First-principles data

| compound | space group | case | method | remark | result | experiment |
|---|---|---|---|---|---|---|
| SrFe2Se6 | P-31m, no. 162 | - | LDA | doubtful: it includes the strain energy of another functional's geometry | formation energy -0.49 eV/atom | - |
| Ba2CuInO3S | P4/nmm | - | r²SCAN | - | energy at which optical absorption first reaches 10 per micrometre 2.984 eV; reflectivity at 589 nm 17.94 %; refractive index at a wavelength of 589 nm 2.457; k at 589 nm 0.163; refractive index at a wavelength of 193 nm 2.518; k at 193 nm 0.986 | - |
| CaS2O7 | P-1, no. 2 | - | SevenNet-l3i5 (machine-learned potential) | - | cell volume per atom 17.5 Å³ per atom | - |
| Nb3Co3Pt2 | Pmm2, no. 25 | - | HSE06 | doubtful: it includes the strain energy of another functional's geometry | formation energy -0.35 eV/atom | - |
| LiGaS2 | I-42d, no. 122 | - | PET-OMat-S+D3(BJ) (machine-learned potential) | - | bulk modulus 49 GPa | - |
| FeNi7 | P-6m2, no. 187 | - | PBEsol | - | cell volume per atom 10.5 Å³ per atom | - |
| VPd5 | Cmmm, no. 65 | -2.4% biaxial strain in the (100) plane | r²SCAN | - | net spin moment 0.22 μB per atom | - |
| La2Pt2Pd4B | I4/mmm, no. 139 | - | r²SCAN | - | cell volume per atom 17.6 Å³ per atom | - |
| Al7As3Sb4 | R3m | - | PBEsol | - | formation energy -0.21 eV/atom | - |
| InGa2Al2P5 | Imm2 | - | HSE06 | - | density 3.577 g/cm3; avg. NN distance rNN 2.393 Å | - |
| Ga4Al3As3Sb4 | R3m, no. 160 | - | MACE-MPA-0 (machine-learned potential) | - | cell volume per atom 27.1 Å³ per atom | - |
| AgCNTe | Pnnm, no. 58 | - | LDA | - | theoretical minimum direct band gap 1.611 eV | - |
| ScNiCr2O6 | R3, no. 146 | - | r²SCAN | not the ground state | reflectivity at 589 nm 18.42 %; refractive index at a wavelength of 589 nm 2.486; k at 589 nm 0.196; refractive index at a wavelength of 193 nm 1.967; k at 193 nm 1.300 | - |
| MnTiCl6 | R-3, no. 148 | - | PBEsol | - | isotropic shear modulus μ (Hill approximation) 22.50 GPa; VRH Young's modulus 52.99 GPa; elastic stiffness c11 49.66 GPa; elastic stiffness c12 5.28 GPa; elastic stiffness c13 18.89 GPa; elastic stiffness c33 71.17 GPa | - |
| Cd4MgHgSe4Te2 | Pmm2, no. 25 | at 4.5 GPa | HSE06 | - | cell parameter a 4.332 Å; b-axis lattice constant 4.334 Å; lattice constant c 18.08 Å; density 6.093 g/cm3; avg. NN distance rNN 2.611 Å; minimum first-shell coordination distance d_min of Cd 2.601 Å | - |
| Hf10In6N | P-31m | - | PET-OMat-S (machine-learned potential) | - | bulk modulus 101 GPa | - |
| CdSn4Se5 | I4/m | -1.5% biaxial strain in the (001) plane | HSE06 | - | theoretical minimum direct band gap 0.354 eV | - |
| SbSe2 | P63/mmc, no. 194 | - | TASK | - | D(E) averaged from about 0.2 eV below to about 0.2 eV above EF 0.465 states/eV per atom | - |
| GeP | Cmc21 | - | r2SCAN+D3(BJ) | - | density 3.956 g/cm3; avg. NN distance rNN 2.334 Å; cell parameter a 3.617 Å; b-axis lattice constant 21.26 Å; lattice constant c 13.57 Å; avg. NN distance at the Ge site (4 neighbors) 2.369 Å | GeP (tetragonal high-pressure phase (distorted NaCl), quenched, I4mm): density = 4.9 g/cm³ (X-ray density) |
| Sc3Ir4Zn | R-3m, no. 166 | - | PET-OMat-S (machine-learned potential) | - | bulk modulus 165 GPa | - |
| SiSSe | P21/c, no. 14 | -1% uniaxial strain along [001] | HSE06+D3 | - | cell parameter a 6.675 Å; b-axis lattice constant 7.927 Å; lattice constant c 6.124 Å; density 2.961 g/cm3; avg. NN distance rNN 2.174 Å; minimum first-shell coordination distance d_min of S 2.130 Å | unstrained SiSSe (phase not stated): density = 2.63 g/cm³ (orthorhombic, shock-synthesised) |
| Zr5Tl | P-62m, no. 189 | - | r²SCAN | - | density 7.903 g/cm3; avg. NN distance rNN 3.151 Å; cell parameter a 5.547 Å; lattice constant c 5.209 Å; minimum distance from Tl to any other atom 3.164 Å | - |
| S | C2/c, no. 15 | +3% shear strain between [010] and [001] | r2SCAN+D3(BJ) | - | mh* (harmonic average over directions) 0.459 m0; strain energy 0.819 meV/atom; shear stress σs 0.353 GPa | - |
| Mn7Sn | I4/mmm, no. 139 | - | PBEsol | not the ground state; doubtful | shear sound speed (polycrystalline) 3.248 km s⁻¹; ΘD (elastic) 470.8 K | - |
| CdGeO3 | R-3c | - | PBEsol | - | energy at which optical absorption first reaches 10 per micrometre 3.189 eV; reflectivity at 589 nm 18.11 %; refractive index at a wavelength of 589 nm 2.478; k at 589 nm 0.091; refractive index at a wavelength of 193 nm 2.174; k at 193 nm 0.821 | - |
| WSnS2Se2 | R3m, no. 160 | at 3 GPa | LDA | - | D(E) averaged from about 0.2 eV below to about 0.2 eV above EF 0.219 states/eV per atom | - |
| Cs3Na2Cl3IBr | I-4m2, no. 119 | - | SCAN+rVV10 | - | theoretical minimum direct band gap 3.963 eV | - |
| W6SeS3 | Amm2 | - | rVV10 | - | D(E) averaged from about 0.2 eV below to about 0.2 eV above EF 0.755 states/eV per atom | - |
| LaMnSbO6 | P312, no. 149 | at 6 GPa | PBEsol+U | - | cell volume per atom 12.7 Å³ per atom | - |
| Ag2PdSe2 | Cmc21 | - | r²SCAN | - | formation energy -0.22 eV/atom | - |
| Ba2IrNiO6 | Fm-3m, no. 225 | - | CHGNet 0.3.0 (machine-learned potential) | - | lowest optical phonon frequency at Γ (imaginary shown as negative) 10.84 cm^-1 | - |
| Zr6NiSn2 | P-62m, no. 189 | - | PBEsol | - | cell volume per atom 20.8 Å³ per atom | - |